{"compound": "CI5NS2", "space_group": "#2", "method": "PET-MAD-S 1.6+D3(BJ) (machine-learned potential)", "remark": "doubtful: it relaxed to a cell whose proportions differ from the given one's by over 8%", "E_form [eV/atom]": 0.0}
{"compound": "CaRuC", "space_group": "#129", "method": "v2-sregTM", "average DOS within approximately ±0.2 eV of the Fermi level [states/eV per atom]": 0.441}
{"compound": "ZrTi7N4", "space_group": "#38", "system": "uniaxial [100] strain of +0.8%", "method": "PET-OMat-S (machine-learned potential)", "V/N [A^3/atom]": 13}
{"compound": "In5P2As3", "space_group": "#119", "method": "r2SCAN", "lattice parameter along the a axis [Å]": 4.265, "unit-cell edge length c [Å]": 30.09, "mass per unit volume [g cm⁻³]": 5.224, "nearest-neighbor distance averaged over all atoms [Å]": 2.604}
{"compound": "Sc8AlInBi2N4", "space_group": "#44", "system": "+2% (001) biaxial strain", "method": "r2SCAN", "computed band-gap energy [eV]": 0.0}
{"compound": "MgHf3N4", "space_group": "#139", "system": "uniaxial [001] strain of +1.5%", "method": "mBEEF", "V/N [A^3/atom]": 11}
{"compound": "WSbBi", "space_group": "#139", "system": "uniaxial [001] strain of +0.8%", "method": "SCAN", "computed band-gap energy [eV]": 0.0}
{"compound": "PdSn4", "space_group": "#68", "system": "uniaxial [100] strain of +2%", "method": "r2SCAN", "strain energy per atom [meV/atom]": 2.640, "axial stress under uniaxial loading (tensile positive) [GPa]": 1.533}